Computed values

α-GaN, vacancy–Zn defect pair (V_N–Zn_Ga), charge +1, spin 1/2, about Cs symmetry, nucleus: Ga with 4 N at 1.93 to 1.99 Å, 6.24 Å from the atom with the most spin
functional: HSE06
remark: this charge is never the stable one; rough, as it's sensitive to the k-mesh; the isotropic part lacks core polarization
⁶⁹Ga A-tensor eigenvalue of least magnitude: 21.9 MHz
⁶⁹Ga A-tensor eigenvalue of intermediate magnitude: 22.1 MHz
⁶⁹Ga principal hyperfine coupling constant (largest in magnitude): 25.5 MHz